Simulation summary

According to GGA-PBEsol, the (110) surface of CoPt2Ni [Pmm2] (6.5 Å film) has a net magnetization of 0.91 μB per atom.
According to rSCAN, W_{Ta} in Na₂LiTaS₄ [P4̄2m] (1 in 4) (remark: doubtful: it includes the strain energy of another functional's geometry) has an energy of substitution of 2.62 eV.